First-principles data

Within r²SCAN+rVV10, a free-standing (01-11) film of 3 cation layers cut from hexagonal (P-3m1) La2O3 (indexed on a 3.9 × 3.9 × 6.1 Å cell, bare) (remark: not checked against measurements) is found to have a diagonal component of the surface stress tensor along the 3.93 Å cell edge (tension positive) of 2.09 N/m, a surface stress perpendicular to the 3.93 Å cell edge (tensile positive) of 1.22 N/m and a magnitude of the surface shear stress along the 3.93 Å cell edge of 0.00 N/m.